Simulation summary

Calculations on a neutral tin-on-selenium antisite defect (site 4 of 4) in Pb7 Se8 Sn1 (P-1, triclinic) (32-atom simulation cell, with respect to the elemental phases) with r²SCAN (remark: doubtful) yield a formation energy E_f of 2.78 eV.
With rSCAN, we obtain for ScMn4Al8 (I4/mmm) a density of states within about 0.4 eV of the Fermi energy of 0.579 states/eV per atom.
Calculations on a slab model of the (001) surface of Ba1 Ru1 Y3 (film thickness ~13 Å, plane indexed on the ordered lattice, Sr replacing the outermost Ba atoms) with GGA-PBEsol yield a density of states within about 0.2 eV of the Fermi energy of 0.954 states/eV per atom, a spin polarization around the Fermi energy of 8.12 % and a largest local magnetic moment (spin contribution) of 0.058 Bohr magnetons.
Calculations on C2 Nb3 P2 Ti1 (P3m1, trigonal) with DFT-LDA (remark: doubtful: it includes the strain energy of another functional's geometry) yield a formation enthalpy of -0.99 eV atom⁻¹.
With HSE, we obtain for the (1 0 0) facet of Ag2 Au3 Pt2 (C2/m, monoclinic) (9.5 Å thick layer) (remark: doubtful: it includes the strain energy of another functional's geometry) a γ_surf of 1.27 J/m².
Calculations on a neutral tellurium-site vacancy (site 2 of 2) in C1 Ge3 Te4 Y8 (R-3m, rhombohedral) (32-atom simulation cell, with respect to the elemental phases) with GGA-PBEsol yield a formation energy E_f of 3.60 eV.
With r²SCAN, we obtain for HfV8MoW2 (P3m1) a density of states within about 0.4 eV of the Fermi energy of 0.676 states/eV per atom and a mixing enthalpy with respect to P3m1 HfV8W3 and P3m1 HfV8Mo3 of 0.631 meV per atom.
With PET-OMat-S (machine-learned potential), we obtain for Pt2 Rh1 Zn3 (P4/mmm, tetragonal) a formation enthalpy of -0.51 eV atom⁻¹.
Calculations on oxygen substituting for nitrogen (site 1 of 6) in C1 Hf3 N6 Zr4 (P1, triclinic) (1 in every 12 substituted) with HISS yield a density of states within about 0.4 eV of the Fermi energy of 0.234 states/eV per atom.
With r²SCAN+D3(BJ)-ATM, we obtain for Ca1 La3 Se4 (Pm-3m, cubic) a density of states within about 0.4 eV of the Fermi energy of 0.514 states/eV per atom.
With GGA-PBEsol, we obtain for a neutral Nb-on-Fe antisite in Nb5Fe4Si4 (I4/m) (26-atom cell) a density of states within about 0.4 eV of the Fermi energy of 0.664 states/eV per atom.
Calculations on Ti2CoCu (Fm-3m) with PET-OMat-S (machine-learned potential) yield a bulk modulus B0 of 146 GPa.
With vdW-DF-cx, we obtain for lanthanum substituting for yttrium in Br1 Te1 Y1 (Pmmn, orthorhombic) (1 in every 8 substituted) a theoretical largest Eg near the Fermi energy of 1.313 eV and a theoretical energy gap between occupied and unoccupied states of 1.313 eV.
Calculations on In2 Mo1 O8 Sn1 (Cmmm, orthorhombic) with GGA-PBEsol (remark: doubtful) yield a mean clamped-ion dielectric constant of 6.024 and an isotropically averaged refractive index n(λ → ∞) of 2.454.
Calculations on rhodium substituting for arsenic (6-fold site) in As2 Se3 (C2/m, monoclinic) (1 in every 12 substituted) with SCAN+rVV10 (remark: doubtful: it includes the strain energy of another functional's geometry) yield an energy of substitution of -1.01 eV.
Calculations on the (1 0 0) facet of Mo1 Ta1 W1 (I4mm, tetragonal) (12.7 Å thick layer) with HSE yield a density of states within about 0.2 eV of the Fermi energy of 0.616 states/eV per atom.
Calculations on a neutral tantalum-on-molybdenum antisite defect in Mo1 S3 Ta1 Te1 (Imm2, orthorhombic) (24-atom simulation cell, with respect to the elemental phases) with rVV10 yield a formation energy E_f of -0.99 eV.
Calculations on Ba4Au3 (R-3m) with PET-OMat-S (machine-learned potential) (remark: without LO-TO splitting) yield a highest optical phonon frequency at Γ of 84 cm⁻¹.
With vdW-DF, we obtain for the (11-20) facet of Ge1 Ni3 Si1 (P-6m2, hexagonal) (5.7 Å thick layer) a work function Φ of 4.62 eV.
In the lab, undoped GeS2 (amorphous) shows an optical gap of 3.15 eV. Calculations on Nb substituting for Ge in GeS2 (I-42d) (1 in 10) with HSE (remark: doubtful) yield a theoretical largest Eg near the Fermi energy of 1.671 eV.
Calculations on F7 In2 K1 (Cmmm, orthorhombic) with vdW-DF2 yield an electron effective mass of 0.47 m_0.
With HSE, we obtain for the (0 0 1) facet of Ga1 Mg8 (I4/mmm, tetragonal) (4.4 Å thick layer) a work function Φ of 3.40 eV.
With HSE, we obtain for the (110) surface of Cs2AgIrCl6 (Fm-3m) (7.1 Å film) a theoretical minimum direct band gap of 2.303 eV.
With HSE, we obtain for Al5 As4 Ga3 P4 (P1, triclinic) a theoretical band-gap energy of 0.00 eV.